DFT results

## tetragonal SnBa2O4 (space group I4/mmm), Ge_Sn, 1 of 5 replaced
PET-OMat-S (machine-learned potential) results
substitution energy E_sub: 0.30 eV

## orthorhombic NiPtTi2Si2 (space group Pmn21), neutral v_Pt, 24 atoms per supercell
GGA-PBEsol results
mean radial displacement of the defect's first coordination shell (positive outward): -0.066 Å
maximum atomic displacement in the host lattice: 0.255 Å

## L10 NiPd, (110)-oriented surface, film thickness 5.6 Å
r2SCAN+rVV10 results
magnetic moment per atom: 0.64 μB per atom

## orthorhombic Sn8AuPd (space group C222), (010)-oriented surface, film thickness 5.8 Å
GGA-PBEsol results
mean nearest-neighbor separation: 2.757 Å
separation of the film's two opposite outermost atomic planes: 2.742 Å
shortest interatomic distance: 2.748 Å

## orthorhombic MoWTe4 (space group Pmmn), atomically thin sheet, 1 layer thick
GGA-PBE results
ionization energy: 4.08 eV

## tetragonal Si3C2Ge (space group I-4m2), (100)-oriented surface, film thickness 6.5 Å
GGA-PBEsol results
surface formation energy: 1.35 J m⁻²

## rock-salt HfN (space group Fm-3m)
r2SCAN+rVV10 results
electronic density of states near the Fermi level (within about 0.4 eV): 0.295 states/eV per atom

## orthorhombic AlIn2As2Sb (space group Imm2), Ge_In (next to 4 As), 1 of 10 replaced
PET-MAD-S 1.6 (machine-learned potential) results
substitution energy E_sub: 0.95 eV

## orthorhombic PdCo3 (space group Imm2), (100)-oriented surface, film thickness 6.4 Å
GGA-PBEsol results
surface formation energy: 2.50 J m⁻²

## triclinic AlGa3InBP6 (space group P1)
MACE-MPA-0 (machine-learned potential) results
formation energy: -0.30 eV per atom

## RbLuF4 (space group R-3m)
GGA-PBEsol results
length of lattice vector a: 3.893 Å
cell length c: 21.74 Å

## chalcopyrite SnBeAs2
r²SCAN results
length of lattice vector a: 5.619 Å
cell length c: 11.27 Å